DFT results

At the r2SCAN ΔSCF level, a hydroxyl's O at interstitial H (charge -1; with two electrons trapped on metals) in a-InGaZnO$_{4}$ (cooling rate 3 K/ps) (remark: a learned potential made the glass; some sites may ionize in a larger cell; some sites aren't minima in HSE06; most sites include a lasting rearrangement of the glass; most sites are probably less stable than at charge +1) shows a 1σ scatter in ΔE$_{B}$(O 1s) over 28 sites of 0.55 eV.